Simulation summary

Task: estimate the AM05 result for hcp Fe (+1.5% uniaxial deformation along [11-20]) (remark: doubtful).
Answer: density of states within about 0.2 eV of the Fermi energy 1.256 states/eV per atom and average v<sub>F</sub> 3.583 10⁵ m/s

Task: estimate the DFT-PBE result for TiWO5 (Amm2) (+1.2% biaxial strain in the (010) plane).
Answer: density of states within about 0.2 eV of the Fermi energy 0.084 states/eV per atom, energy relative to the unstrained structure 4.821 meV/atom and average in-plane stress (σ<sub>xx</sub> + σ<sub>yy</sub>)/2 (tensile > 0) 5.046 GPa

Q: What does DFT-PBE give for NbW2Ta (P2/m) (-1.6% biaxial strain in the (001) plane)?
A: The density of states within about 0.2 eV of the Fermi energy is 0.697 states/eV per atom, the average v<sub>F</sub> is 5.717 10⁵ m/s and the average in-plane stress (σ<sub>xx</sub> + σ<sub>yy</sub>)/2 (tensile > 0) is -4.844 GPa.

Q: What does DFT (r2SCAN) give for In2NP (R-3m)?
A: The density of states within about 0.2 eV of the Fermi energy is 0.245 states/eV per atom and the average v<sub>F</sub> is 7.091 10⁵ m/s.

Q: What does DFT-PBE give for ZrWSe<sub>2</sub>Te<sub>2</sub> (P2/m)?
A: The density of states within about 0.2 eV of the Fermi energy is 0.622 states/eV per atom.

Task: estimate the revPBE result for Fe<sub>3</sub>PtNi<sub>2</sub> (C2/m) ((001) in-plane biaxial strain of +2%).
Answer: density of states within about 0.2 eV of the Fermi energy 0.626 states/eV per atom, spin polarisation of the electronic states near the Fermi level -50.50 % and largest atomic spin magnetic moment 2.853 μB

Q: What does DFT-PBE give for VReIrPt (Pmm2) ((001) in-plane biaxial strain of -4.5%)?
A: The density of states within about 0.2 eV of the Fermi energy is 0.595 states/eV per atom, the average v<sub>F</sub> is 4.295 10⁵ m/s, the energy relative to the unstrained structure is 134.8 meV/atom and the average in-plane stress (σ<sub>xx</sub> + σ<sub>yy</sub>)/2 (tensile > 0) is -35.54 GPa.

Q: What does DFT (r2SCAN) give for Hf2NbN2 (R3m)?
A: The density of states within about 0.2 eV of the Fermi energy is 0.354 states/eV per atom.

Q: What does DFT-PBE give for CrFeB<sub>2</sub> (Pmc2<sub>1</sub>)?
A: The density of states within about 0.2 eV of the Fermi energy is 0.707 states/eV per atom, the spin polarisation of the electronic states near the Fermi level is -3.38 % and the largest atomic spin magnetic moment is 1.605 μB.

Task: estimate the DFT (r2SCAN) result for IrNiSi (F-43m).
Answer: density of states within about 0.2 eV of the Fermi energy 0.780 states/eV per atom and average v<sub>F</sub> 3.806 10⁵ m/s

Q: What does RPBE give for Al<sub>3</sub>N<sub>2</sub>Sb (P3m1) (remark: doubtful)?
A: The density of states within about 0.2 eV of the Fermi energy is 0.168 states/eV per atom.

Q: What does DFT-PBEsol give for ScTaH<sub>2</sub> (Pmmm)?
A: The density of states within about 0.2 eV of the Fermi energy is 0.380 states/eV per atom and the average v<sub>F</sub> is 3.506 10⁵ m/s.

Task: estimate the DFT (r2SCAN) result for ordered W<sub>0.25</sub>Mo<sub>0.75</sub>N (P-3m1) (-2.25% uniaxial deformation along [0001]).
Answer: density of states within about 0.2 eV of the Fermi energy 0.350 states/eV per atom and uniaxial stress (tension positive) -15.69 GPa

Q: What does DFT-PBE give for CrAlB3 (Cm) (-1% biaxial strain in the (001) plane) (remark: doubtful)?
A: The density of states within about 0.2 eV of the Fermi energy is 0.166 states/eV per atom.

Task: estimate the TPSS result for ordered PdSn<sub>0.5</sub>Ge<sub>0.5</sub> (Pmn2<sub>1</sub>) (-2% uniaxial deformation along [100]).
Answer: density of states within about 0.2 eV of the Fermi energy 0.249 states/eV per atom

Q: What does DFT-PBE give for A15 Nb<sub>3</sub>Sb (remark: doubtful)?
A: The density of states within about 0.2 eV of the Fermi energy is 0.490 states/eV per atom.